Simulation summary

With DFT-HSE06, we obtain for YAgSe₂ [#19] (remark: without LO-TO splitting) a maximum zone-center phonon frequency (no LO-TO splitting) of 226 1/cm.